O-deficient site (V_O) with 2 H added, close to the a-Al2O3/a-SiO2 interface, 5.2 Å into the amorphous Al2O3 from interface 1
functional: HISS
remark: one site in one model; shallow levels aren't counted; the passivant doesn't stay bonded at the defect; includes a wider rearrangement of the stack
q(E_F = E_VBM), a-Al2O3: 4 e
defect charge state with the Fermi level at the conduction band edge of amorphous Al2O3: 0.00 e